Computed values

At the r²SCAN on r²SCAN+rVV10 geometries level, a surface Al atom (bonded to 3 Al, and to C and Zn of the adsorbate; 1.7 Å above the adsorbate-free surface's top heavy atom) beside the adsorbed product of the step ZnEt* → Zn* + Et* (earlier: ZnEt2 dissociates at its bond to Et) on clean Al(111) (coverage 0.91 × 10¹⁴ cm⁻²) (remark: the product may have lower forms) shows a Bader charge on Al in the ground state of 1.13 e and a Q_Bader of Al (final state, incl. core-hole charge) of -0.28 e.
At the r²SCAN level, the sulfur-magnesium pair (S_N–Mg_Al) in wurtzite AlN in P6_3mc, hexagonal (charge 0, atom: Al with 3 N at 1.85 to 1.87 Å and 1 S at 2.19 Å, 2.2 Å from the defect) shows a ground-state Bader charge of Al of 2.37 e and a change in Al Bader charge relative to the perfect crystal of -0.03 e.